Computed values

| crystal | space group | functional | remark | result |
|---|---|---|---|---|
| orthorhombic Cu2MgSiS4 (010)/monoclinic V2O5 (001) stack | - | r2SCAN+rVV10 | - | interface separation energy 0.366 J/m2; smallest cross-interface atomic separation 1.94 angstrom; interfacial dipole -2.04 eV |
| Ru2Si/AlGaSb2 (001) stack | - | r2SCAN with HSE06 band edges | this method failed a lab check: a barrier's change between two contacts on one III–V crystal; this method failed a lab check: a barrier's change between two nitrides or other such compounds on Si or Ge | n-SBH 0.539 eV; p-SBH 0.309 eV |
| tetragonal HgCdTe2 (112) [zincblende (110)]/tetragonal AgAlSe2 (101) stack | - | r2SCAN+rVV10 | - | interface separation energy 0.481 J/m2; smallest cross-interface atomic separation 2.78 angstrom; interfacial dipole -0.250 eV |
| monoclinic MgV2O6 (001)/monoclinic ZnV2O6 (001) stack, coincidence cell 2 | - | r2SCAN+rVV10 | - | interface separation energy 1.74 J/m2; smallest cross-interface atomic separation 2.11 angstrom; interfacial dipole 0.0620 eV |
| Pt3Rh on amorphous HfO2 | - | r2SCAN with HSE06 band edges | a learned potential made the glass; doubtful | p-SBH 2.81 eV |
| 4H SiC (11-20)/tetragonal SrCu2O2 (100) stack | - | r2SCAN+rVV10 | - | interface separation energy 2.62 J/m2; smallest cross-interface atomic separation 1.69 angstrom; interfacial dipole 2.71 eV |
| cubic NaCl (110)/orthorhombic Sr3Sn2O7 (100) heterojunction, coincidence cell 2 | - | r2SCAN+rVV10 with HSE06 band edges | - | hole barrier from NaCl into Sr3Sn2O7 -1.10 eV; electron barrier from Sr3Sn2O7 into NaCl 1.45 eV |
| AuGa2/Cd2SeTe (001) stack | - | DFT (r2SCAN) | - | interfacial energy per unit area (γ_int) 0.595 J/m2 |
| hexagonal Nb2AlC (0001)/cubic ZnS (110) stack | - | r2SCAN+rVV10 | - | smallest cross-interface atomic separation 2.51 angstrom; interfacial dipole 0.755 eV |
| Ir4Zn2GaAl | P4/mmm | DFT (r2SCAN) | - | shear modulus μ 116 GPa; modulus of elasticity in tension 301 GPa |
| Pm-3m ScAl3(100) on P21/c HfO2(111) | - | r2SCAN+rVV10 with HSE06 band edges | this method failed a lab check: a barrier's change between two metals on one substrate | n-SBH 1.28 eV; p-SBH 4.39 eV |
| DyScRu4Si2C2 | Amm2 | DFT (r2SCAN) | 4f moments left out | total magnetic moment per atom 0.00 Bohr magnetons per atom |
| cubic KF (100)/rhombohedral LiRhO2 (10-14) stack, coincidence cell 2 | - | r2SCAN+rVV10 | - | interface separation energy 0.602 J/m2; smallest cross-interface atomic separation 2.17 angstrom; interfacial dipole -1.47 eV |
| Fm-3m LiI(100) on Pbcn Rh2S3(100) | - | r2SCAN+rVV10 with HSE06 band edges | - | hole barrier from LiI into Rh2S3 -1.63 eV; electron barrier from Rh2S3 into LiI 2.19 eV |
| Cmc21 BaZnF4(010) on Imma Zn2SnO4(010) [spinel (110)] | - | r2SCAN+rVV10 | - | interface separation energy 1.25 J/m2; smallest cross-interface atomic separation 2.20 angstrom; interfacial dipole -1.58 eV |
| tetragonal Ti5Si4 (001)/cubic PtAl (100) stack | - | r2SCAN+rVV10 | - | interface separation energy 3.36 J/m2; smallest cross-interface atomic separation 2.48 angstrom; contact potential difference V_CPD -0.867 eV |
| Pm-3m LaPb3(110) on F-43m BAs(110), fit 3 | - | r2SCAN+rVV10 | this method failed a lab check: work of separation | interface separation energy 1.76 J/m2 |
| BrF2In3 | Pn-3m | r2SCAN+rVV10 | - | total magnetic moment per atom 0.00 Bohr magnetons per atom |
| PbGeO3/NaSbO3 interface, strained to LaAlO3 (001) | - | a dielectric-dependent hybrid + SOC | - | hole barrier from PbGeO3 into NaSbO3 2.00 eV; computed bandgap of PbGeO3 0.870 eV; computed bandgap of NaSbO3 4.08 eV |
| cubic NbC (100)/cubic MgO (100) stack, coincidence cell 2 | - | r2SCAN+rVV10 | this method failed a lab check: work of separation | interface separation energy 0.762 J/m2 |
| monolayer WSe2/Tl (0001) interface | - | r2SCAN+rVV10 with HSE06 band edges | this method failed a lab check: a barrier's change between two contacts, against spectra | n-SBH 0.397 eV; p-SBH 1.35 eV |
| cubic RbBr (110)/cubic K2Se (111) stack | - | r2SCAN+rVV10 | - | interface separation energy 0.257 J/m2; smallest cross-interface atomic separation 3.24 angstrom; interfacial dipole 0.324 eV |
| SrLaScSiO6 | F-43m | DFT (r2SCAN) | - | computed direct band gap 4.32 eV |
| tetragonal Sn (110)/cubic MgO (100) stack, coincidence cell 2 | - | r2SCAN+rVV10 | - | smallest cross-interface atomic separation 3.19 angstrom; interfacial dipole 0.715 eV |